Computed values

bilayer of GaSe-type Ga2SSe (Se-Ga-Ga-S from the bottom) on HfS2 midway between AbC AbbA and AbC BccB stacking, sites lettered from the bottom, anions in capitals, strained to a common lattice / optB86b-vdW (remark: not checked against measurements) / Δφ (electrostatic potential in vacuum, above minus below): -192.2 mV
bilayer of GaSe-type Ga2SeTe (Te-Ga-Ga-Se from the bottom) on SnSe2 in AbC CbbC stacking, sites lettered from the bottom, anions in capitals, strained to a common lattice / optB86b-vdW (remark: not checked against measurements; rough, as the gap is nearly or fully closed) / Δφ (electrostatic potential in vacuum, above minus below): 136.8 mV